Computed values

According to r²SCAN, NdGeSi [Imma, no. 74] has an unscreened free-electron (Drude) plasma energy of 5.11 eV, a minimum unscreened plasma energy over polarizations of 4.01 eV, a lowest plasmon excitation energy of 14.72 eV, a localized surface plasmon resonance quality factor −ε1/ε2 at 633 nm of 0.36, a solar absorptance of an opaque sample of 36 % and a luminous transmittance T_lum for a 10 nm thin film of 24 %.